Simulation summary

Q: What does DFT (PBE) give for Ti3C2Si MAX phase (+1% axial strain in the [1-100] direction)?
A: The density of states within about 0.4 eV of the Fermi level is 0.313 states/eV per atom.

Q: What does DFT (r2SCAN) give for HfTi2V3N6 (C2/m) (-1% uniaxial strain along [001])?
A: The density of states within about 0.4 eV of the Fermi level is 0.548 states/eV per atom, the energy relative to the unstrained cell is 1.691 meV/atom and the uniaxial stress, positive in tension is -5.442 GPa.

Q: What does LDA (VWN) give for orthorhombic Pb3HfNb2O9 (Cmmm, no. 65) (biaxially strained by +2% in the (100) plane)?
A: The density of states within about 0.4 eV of the Fermi level is 0.310 states/eV per atom.

Task: estimate the DFT (r2SCAN) result for WMo3Se3Te5 (Pm) (+1.5% biaxial strain in the (001) plane).
Answer: density of states within about 0.4 eV of the Fermi level 0.279 states/eV per atom

Task: estimate the r²SCAN+rVV10 result for orthorhombic Ru2NiAl3 (Pmmm, no. 47) (+2.25% axial strain in the [100] direction).
Answer: density of states within about 0.4 eV of the Fermi level 0.320 states/eV per atom, energy relative to the unstrained cell 5.498 meV/atom and uniaxial stress, positive in tension 6.012 GPa

Task: estimate the GFN1-xTB (tight binding) result for monoclinic B2NAs (Pm, no. 6).
Answer: density of states within about 0.4 eV of the Fermi level 0.179 states/eV per atom

Q: What does DFT (PBEsol) give for trigonal Al8NAs4Sb3 (P3m1, no. 156) (lattice fixed to that of Ga8NAs4Sb3)?
A: The density of states within about 0.4 eV of the Fermi level is 0.088 states/eV per atom.

Task: estimate the DFT (PBEsol) result for NbWTi2O8 (Pm).
Answer: density of states within about 0.4 eV of the Fermi level 0.430 states/eV per atom

Q: What does vdW-DF-C09 give for trigonal ordered SnReS3.5Se0.5 (P3m1, no. 156) (biaxially strained by +1% in the (0001) plane)?
A: The density of states within about 0.4 eV of the Fermi level is 0.333 states/eV per atom.

Q: What does rev-vdW-DF2 give for W2C (Pbcn) (-2.4% biaxial strain in the (001) plane, other dimensions held)?
A: The density of states within about 0.4 eV of the Fermi level is 0.458 states/eV per atom.

Q: What does RPBE give for trigonal AuSbAsBr (P3m1, no. 156) (P = 2 GPa)?
A: The density of states within about 0.4 eV of the Fermi level is 0.440 states/eV per atom.

Task: estimate the SCAN result for GeSe (P63/mmc).
Answer: density of states within about 0.4 eV of the Fermi level 0.141 states/eV per atom

Task: estimate the DFT (PBE) result for orthorhombic WCrO4 (Cmmm, no. 65) (+0.5% axial strain in the [001] direction) (remark: doubtful).
Answer: density of states within about 0.4 eV of the Fermi level 0.197 states/eV per atom

Q: What does DFT (PBEsol) give for tetragonal Pb4AlRuTa2O12 (I4/mmm, no. 139) (remark: doubtful)?
A: The density of states within about 0.4 eV of the Fermi level is 0.200 states/eV per atom and the spin polarisation near the Fermi level is -63.56 %.

Task: estimate the DFT (PBEsol) result for cubic Sn (tin) (Pm-3m, no. 221) (initial space group: Pm-3m).
Answer: density of states within about 0.4 eV of the Fermi level 0.566 states/eV per atom

Q: What does RPBE give for Hf3ZrTi2N6 (Pm) (-1.5% biaxial strain in the (001) plane)?
A: The density of states within about 0.4 eV of the Fermi level is 0.358 states/eV per atom.

Task: estimate the DFT (r2SCAN) result for orthorhombic Th3In5 (Cmcm, no. 63).
Answer: density of states within about 0.4 eV of the Fermi level 0.477 states/eV per atom

Task: estimate the DFT (r2SCAN) result for monoclinic ordered Ta0.5Nb0.5C (Cm, no. 8) (-1% axial strain in the [001] direction).
Answer: density of states within about 0.4 eV of the Fermi level 0.314 states/eV per atom

Q: What does DFT (LDA) give for orthorhombic Ti2CN (Cmmm, no. 65) (strained +1.5% in shear between [100] and [010])?
A: The density of states within about 0.4 eV of the Fermi level is 0.308 states/eV per atom.

Task: estimate the DFT (PBE) result for trigonal Ti5NbC3N3 (P3m1, no. 156) (-3% axial strain in the [1-100] direction).
Answer: density of states within about 0.4 eV of the Fermi level 0.325 states/eV per atom, energy relative to the unstrained cell 13.40 meV/atom and uniaxial stress, positive in tension -14.31 GPa

Task: estimate the r²SCAN+D3(BJ)-ATM result for tetragonal Ca3Cu2O4Cl2 (I4/mmm, no. 139) (-2.4% axial strain in the [001] direction).
Answer: density of states within about 0.4 eV of the Fermi level 0.140 states/eV per atom

Task: estimate the DFT (PBEsol) result for rhombohedral Hf2Zr2SnS10 (R-3m, no. 166).
Answer: density of states within about 0.4 eV of the Fermi level 0.281 states/eV per atom

Task: estimate the revPBE result for AuBi (P4/mmm).
Answer: density of states within about 0.4 eV of the Fermi level 0.397 states/eV per atom

Q: What does DFT (PBE) give for W3MoSi8 (C2/m) (at 8 GPa)?
A: The density of states within about 0.4 eV of the Fermi level is 0.125 states/eV per atom.